Computed values

Q: What does LAK on r2SCAN geometries give for an O atom (neighbours Ga at 1.82 Å (which has 4 O), Ga at 1.83 Å (4 O), Zn at 2.11 Å (5 O); 2.65 Å from the defect) at an O vacancy (charge +2; the missing O was bonded to 3 Ga; nearest metals Ga at 2.3 Å, Ga at 2.3 Å, Ga at 2.6 Å, Ga at 2.8 Å and Ga at 3.5 Å) in amorphous Ga-Zn oxide (Ga:Zn = 5:1) (remark: such values missed their lab check; a learned potential made the glass)?
A: The quadrupole coupling C_Q of ¹⁷O is 4.99 MHz and the field-gradient asymmetry η is 0.70.

Task: estimate the HSE06 on r2SCAN geometries result for an O atom (bonded to 2 In and 2 Ga; to 2 In and 1 Ga without the defect; 3.99 Å from the defect) at an O vacancy holding two H (charge +2; as one H on metal and a hydroxyl; the missing O was bonded to 1 In and 2 Ga; nearest metals Ga at 1.8 Å, In at 2.1 Å, Ga at 2.2 Å, In at 3.3 Å and Ga at 3.6 Å) in a-InGaO (In:Ga = 1:2) (remark: such values missed their lab check; a learned potential made the glass; the structure isn't a minimum in HSE06).
Answer: quadrupole coupling C_Q of ¹⁷O 3.30 MHz

Task: estimate the r2SCAN with semicore states result for an O atom (bonded to 1 In, 1 Ga and 2 Zn at 1.86 to 2.34 Å) in InGaZnO₄ (amorphous, low density, 4.75 g/cm³) (sample 8, generated by quenching, no defect introduced) (remark: such values missed their lab check; a learned potential made the glass).
Answer: quadrupole coupling C_Q of ¹⁷O 2.80 MHz

Q: What does HSE06 on r2SCAN geometries give for an O atom (bonded to 1 In, 1 Ga and 1 Zn; 2.76 Å from the defect) at an O vacancy holding two H (charge 0; as two H on metals; the missing O was bonded to 1 In and 2 Ga; nearest metals Ga at 1.8 Å, In at 2.1 Å, Ga at 2.5 Å, Zn at 3.3 Å and Ga at 3.4 Å) in a-InGaZnO (In:Ga:Zn = 2:3:1) (remark: such values missed their lab check; a learned potential made the glass)?
A: The quadrupole coupling C_Q of ¹⁷O is 5.98 MHz.

Q: What does HSE06 on r2SCAN geometries give for an O atom (bonded to 2 In and 1 Ga; 2.40 Å from the defect) at interstitial H (charge +1; as a hydroxyl; nearest metals Ga at 2.5 Å, In at 2.7 Å, In at 3.0 Å, In at 3.3 Å and Zn at 3.5 Å) in amorphous In-Ga-Zn oxide (In:Ga:Zn = 2:1:1) (remark: such values missed their lab check; a learned potential made the glass)?
A: The quadrupole coupling C_Q of ¹⁷O is 4.99 MHz.

Q: What does r²SCAN give for an O atom (bonded to 3 Ga; 3.74 Å from the defect) at an O vacancy holding one H (charge +1; as H on metal; the missing O was bonded to 1 Ga and 3 Zn; nearest metals Zn at 1.7 Å, Zn at 1.9 Å, Zn at 2.2 Å, Ga at 2.9 Å and Zn at 2.9 Å) in a-InGaZnO (In:Ga:Zn = 1:3:6) (remark: such values missed their lab check; a learned potential made the glass)?
A: The quadrupole coupling C_Q of ¹⁷O is 5.79 MHz and the field-gradient asymmetry η is 0.30.

Task: estimate the LAK on r2SCAN geometries result for an O atom (bonded to 4 In; 2.89 Å from the defect) at interstitial H (charge -1; as a hydroxyl; nearest metals In at 2.6 Å, Ga at 2.7 Å, In at 2.7 Å, In at 2.7 Å and In at 2.8 Å) in a-InGaZnO (In:Ga:Zn = 10:1:1) (remark: such values missed their lab check; a learned potential made the glass; it may ionize in a larger cell; metals trap two of the electrons, and in HSE06 such forms are almost never as stable as charge +1; the sign means little, as η is near 1).
Answer: quadrupole coupling C_Q of ¹⁷O -2.13 MHz

Task: estimate the LAK on r2SCAN geometries result for an O atom (bonded to 3 Ga; to 1 In and 2 Ga without the defect; 3.76 Å from the defect) at interstitial H (charge -1; as a hydroxyl; nearest metals Ga at 2.5 Å, In at 2.5 Å, Ga at 2.5 Å, Ga at 2.8 Å and In at 2.9 Å) in a-InGaO (In:Ga = 1:5) (remark: such values missed their lab check; a learned potential made the glass; metals trap two of the electrons, and in HSE06 such forms are almost never as stable as charge +1).
Answer: quadrupole coupling C_Q of ¹⁷O 5.09 MHz